Crystal	Space group	Case	Method	Workfunction [eV]
LaRu3C(110) surface	Pm-3m	-	r²SCAN	2.98
Hf5NiSb2(100) surface	I4/mcm	-	r²SCAN	4.24
CaYGe3(010) surface	Cmcm	-	r²SCAN	2.18
ThSb2(001) surface	P4/nmm	-	PBE	4.68
KMg2Pt	Cmcm	(010) surface	r2SCAN+rVV10	1.95
Ag3Hg3Sn4O12	P-62m	(0001) surface	r²SCAN	6.36
Sr2ScRh3(001) surface	Immm	-	r²SCAN	2.35
TiIrGe(210) surface	Pnma	-	r²SCAN	4.57